Simulation summary

Formula & Symmetry & System & Functional & Remark & Result & experiment \\
\hline
C8H32B6CrO2 & P21/c, No. 14 & at 4.5 GPa & rVV10 & not the ground state; doubtful: a reported test of magnetic order or of stability may not show what is said of it & highest spin moment of any atom 1.520 μ_B & - \\
VCaRbI2Cl4 & C2, No. 5 & spins alternating (001) planes & WC & - & highest spin moment of any atom 1.999 μ_B & - \\
alpha-oxygen (O) & - & -4.5% biaxial strain in the (100) plane & rVV10+SOC & - & highest spin moment of any atom 0.809 μ_B; magnitude of the largest atomic orbital magnetic moment 0.001 μ_B & - \\
Mg3MnO4 & Pmmm & - & HISS & - & highest spin moment of any atom 4.387 μ_B & - \\
Cu4AuU & F-43m, No. 216 & +2.4% uniaxial strain along [001] & DFT-PBEsol & not the ground state; doubtful: a reported test of magnetic order or of stability may not show what is said of it & highest spin moment of any atom 1.379 μ_B & - \\
Pd4Ni2Co6Fe3 & Cm, No. 8 & Cm order with 67% unlike pairs & HSEsol & - & highest spin moment of any atom 3.276 μ_B & - \\
Mn5MgSe6 & P-62m, No. 189 & - & DFT-HSE06 & - & highest spin moment of any atom 4.556 μ_B & - \\
H4CrO2Cl2 & C2/m, No. 12 & spins parallel & PBE0 & - & highest spin moment of any atom 3.700 μ_B & - \\
CrZn2S4 & P1, No. 1 & - & BEEF-vdW & not the ground state & highest spin moment of any atom 1.092 μ_B & - \\
Fe4KF13 & I-4, No. 82 & - & PBE+U & - & highest spin moment of any atom 4.400 μ_B & - \\
nickelous oxide (NiO) & R-3m, No. 166 & -0.75% uniaxial strain along [1-100] & PBEsol+SOC & - & highest spin moment of any atom 1.259 μ_B; magnitude of the largest atomic orbital magnetic moment 0.121 μ_B & unstrained NiO (NaCl type, rhombohedrally distorted, R-3m): ordered moment 1.8 μB (for Ni) \\
Rb2LiNiF6 & Fm-3m & spins alternating (001) planes & DFT-r2SCAN & doubtful: the cells may differ in a second way, such as a distortion that only some of them made, so their differences needn't come from the stated change & highest spin moment of any atom 0.871 μ_B & - \\